Computed values

Calculations on an O atom (bonded to 1 In and 2 Ga; 3.09 Å from the defect) at an O vacancy (charge 0; the missing O was bonded to 1 In and 2 Ga; nearest metals Ga at 1.7 Å, In at 1.8 Å, Ga at 2.4 Å, Ga at 3.4 Å and Ga at 3.4 Å) in amorphous In-Ga mixed oxide with a molar In-to-Ga ratio of 1:2 with LAK on r2SCAN geometries (remark: such values missed their lab check; a learned potential made the glass; it may ionize in a larger cell) yield a quadrupole coupling C_Q of ¹⁷O of -4.03 MHz.
With r²SCAN, we obtain for an O atom (bonded to 3 In and 1 Ga; 2.78 Å from the defect) at interstitial H (charge -1; as H on metal; nearest metals In at 1.9 Å, In at 2.2 Å, In at 2.7 Å, In at 2.8 Å and Ga at 2.9 Å) in amorphous In-Ga-Zn oxide (In:Ga:Zn = 3:2:1) (remark: such values missed their lab check; a learned potential made the glass; usually not the lowest form at this charge) a quadrupole coupling C_Q of ¹⁷O of -3.11 MHz and a field-gradient asymmetry η of 0.56.
With HSE06 on r2SCAN geometries, we obtain for an O atom (bonded to 2 Ga and 1 Zn at 1.81 to 2.02 Å) in amorphous Ga-Zn mixed oxide with a molar Ga-to-Zn ratio of 5:1 (quenched structure 8, no defects) (remark: such values missed their lab check; a learned potential made the glass) a quadrupole coupling C_Q of ¹⁷O of 5.61 MHz.
With HSE06 on r2SCAN geometries, we obtain for an O atom (bonded to 4 In and 1 Zn; 3.16 Å from the defect) at an O vacancy holding two H (charge +2; as one H on metal and a hydroxyl; the missing O was bonded to 2 In and 2 Zn; nearest metals In at 1.9 Å, Zn at 2.1 Å, Zn at 2.2 Å, In at 2.6 Å and Zn at 3.7 Å) in amorphous In-Ga-Zn-O (In:Ga:Zn = 5:1:3) (remark: such values missed their lab check; a learned potential made the glass) a quadrupole coupling C_Q of ¹⁷O of -2.07 MHz.